Calculated properties

| Crystal | Case | Theory | Remark | Defect concentration nd that lowers κL by 10% at 300 K [cm^-3] | Defect concentration nd that lowers κL by 50% at 300 K [cm^-3] |
|---|---|---|---|---|---|
| cubic boron arsenide | Ti in an interstitial position (Ti_{i}), charge +1, 3 unpaired electrons, no free-carrier scattering | PBEsol (partly with r2SCAN force constants) + T-matrix and Boltzmann transport | the same calculation in r2SCAN missed its lab check on dopants that give free carriers; leaves out scattering by the defect's spin or reorientation | 3.3e+17 | 3.7e+18 |